According to r2SCAN+rVV10, P4mm BaTiO3(110), distorted by relaxation, on monolayer MoS2 (remark: this method missed its lab check) has an electronic contribution to the film material's bulk dielectric constant along the normal of 5.81.
At the r2SCAN+rVV10 with HSE06 band edges level, TaN (10-10) (P-6m2) deposited on cubic Dy2O3 (110) (remark: this method failed a lab check: a barrier's change between two metals on one substrate; 4f levels left out) shows a Schottky barrier Φn of 2.11 eV and a Schottky barrier Φp of 3.38 eV.
According to r2SCAN+rVV10, orthorhombic W2C (010) on monoclinic ZrS3 (001) has a shortest interatomic distance across the interface of 2.25 Å and a dipole potential step across the interface of -0.27 eV.
According to r2SCAN+rVV10, tetragonal VNi3 (001) on monoclinic ScNbO4 (010) (remark: this method failed a lab check: work of separation) has a separation work of 2.46 J m⁻².
According to HSE06+SOC, the AlAs0.375P0.5Sb0.125/In0.3125Al0.6875As0.3125P0.6875 heterojunction, coherently strained to (001)-oriented GaAs has a CBO (second layer − the first layer) of 0.131 eV, a VBO (first layer − the second layer) of 0.148 eV, a calculated bandgap of the first layer of 1.762 eV and a calculated bandgap of the second layer of 2.042 eV.
According to HSE06, Sc3Si5(11-20)/Si(001) interface with In substituted for Si (1.12×10¹⁴ per cm²) (remark: an idealized interface; the same calculation in r2SCAN failed its lab check) has an electron barrier change due to interface doping, ΦBn(doped) − ΦBn(clean) of 0.21 eV.
According to r2SCAN with HSE06 band edges, a Nb3Ga/Si (100) Schottky contact (remark: this method failed its lab check) has a Schottky barrier Φn of 0.30 eV and a Schottky barrier Φp of 0.82 eV.
At the r2SCAN+rVV10 with HSE06 band edges level, P3121 IrGe4(0001) on R-3c Al2O3(01-12) (remark: this method failed a lab check: a barrier's change between two metals on one substrate) shows a Schottky barrier Φn of 4.01 eV and a Schottky barrier Φp of 4.19 eV.
According to r2SCAN+rVV10 with HSE06 band edges, monolayer SnSe on TaSe2 (remark: this method failed a lab check: a barrier's change between two contacts, against spectra) has a Schottky barrier Φn of 1.555 eV and a Schottky barrier Φp of -0.009 eV.
According to r2SCAN+rVV10, cubic MgS (100) on tetragonal BaSrTi2O6 (110) [perovskite (100)] has a separation work of 0.65 J m⁻², a shortest interatomic distance across the interface of 2.17 Å and a dipole potential step across the interface of 0.32 eV.
According to r2SCAN+rVV10 with HSE06 band edges, tetragonal ZnSnAs2 (100) with a cubic RbMnF3 (100) overlayer has a VBO (film − the substrate) of -1.50 eV and a CBO (film − the substrate) of 3.34 eV.
According to r2SCAN+rVV10 with HSE06 band edges, rhombohedral AlF3 (01-12) with a hexagonal CdS (11-20) overlayer has a VBO (film − the substrate) of 4.82 eV and a CBO (film − the substrate) of -3.74 eV.
At the r2SCAN+rVV10 with HSE06 band edges level, tetragonal SrGa4 (112) deposited on cubic InAs (100) (remark: this method failed a lab check: a barrier's change between two metals on one substrate) shows a Schottky barrier Φn of -0.32 eV and a Schottky barrier Φp of 0.61 eV.
At the r2SCAN level, a TiAl3/ZnS (001) Schottky contact shows an interface energy of 0.85 J m⁻².
At the HSE06+SOC level, Zn0.0625Mg0.9375Se/ZnSe0.5Te0.5 on InP(001) shows a CBO (second layer − the first layer) of -0.074 eV, a VBO (first layer − the second layer) of -1.387 eV, a calculated bandgap of the first layer of 3.398 eV and a calculated bandgap of the second layer of 1.938 eV.
According to r2SCAN with HSE06's opening, amorphous SiO2/largely crystalline HfO2 with an oxide layer of 75% La and 25% Nb (remark: a learned potential made the glass) has a calculated band gap of the slab of 4.701 eV.
According to HSE06, Sb substituting for Ge or Si at the PtSi(110)/Si0.5Ge0.5(111) interface (1.25×10¹⁴ per cm²) (remark: a lone dopant may differ; an idealized interface; the same calculation in r2SCAN failed its lab check) has an E_rel (Ge site, Si0.5Ge0.5 interior, main interface site = 0) of 1.14 eV, a ΔE vs. main interface site (Si site, 3rd atomic layer of Si0.5Ge0.5) of 0.39 eV, an energy of the Ge-site substitutional defect in the first atomic layer on the Si0.5Ge0.5 side, relative to the primary interface site of 0.00 eV, an energy of the Si-site substitutional defect in the first atomic layer on the Si0.5Ge0.5 side, relative to the primary interface site of 0.07 eV and an E_rel (Si site, PtSi interior, main interface site = 0) of 1.83 eV.
According to r2SCAN+rVV10 with HSE06 band edges, cubic RbCl (110) with a cubic GaP (110) overlayer has a VBO (film − the substrate) of 3.99 eV and a CBO (film − the substrate) of -0.09 eV.
According to r2SCAN+rVV10, Fm-3m Cs2ZrCl6(110) on P-4m2 AlInAs2(100) [zincblende (110)] has a separation work of 0.14 J m⁻², a shortest interatomic distance across the interface of 2.41 Å and a dipole potential step across the interface of -0.99 eV.
According to r2SCAN, a TiAl3/O-terminated diamond (100) Schottky contact has an interface energy of -4.60 J m⁻².
According to r2SCAN+rVV10, Ir(111) on MgF2(100) (rutile structure) (remark: this method failed a lab check: a work of adhesion's change between two substrates) has an ideal work of separation (W_sep) of 0.35 J m⁻², a metal–substrate work of adhesion Wa (not exceeding 2σ_metal) of 0.35 J m⁻² and a Young contact angle θY of 152 degrees.
At the r2SCAN+rVV10 with HSE06 band edges level, cubic CuBr (110) with a tetragonal Bi2O2Se (103) overlayer shows a VBO (film − the substrate) of -0.56 eV.
According to r2SCAN, Be0.7Ta0.3O0.88N0.38 on 4H-SiC (remark: a learned potential made the glass) has an insulator density of 5.337 g/cm³ and an ε∞ of the gate dielectric of 4.026.
At the r2SCAN with HSE06 band edges level, crystalline V3TiN4 on amorphous Al2O3 with 4.5 O/nm² between them (remark: a learned potential made the glass; doubtful) shows a Schottky barrier Φp of 2.951 eV.